Calculated properties

Task: estimate the LDA result for ordered GeTe0.25Se1.75 (P3m1) (remark: doubtful).
Answer: DOS near EF (about ±0.4 eV) 0.362 states/eV per atom

Q: What does r2SCAN give for Mo1 Pb2 (I4/mcm)?
A: The DOS near EF (about ±0.4 eV) is 0.556 states/eV per atom and the maximum phonon frequency at Γ (simulation cell) is 183.4 cm^-1.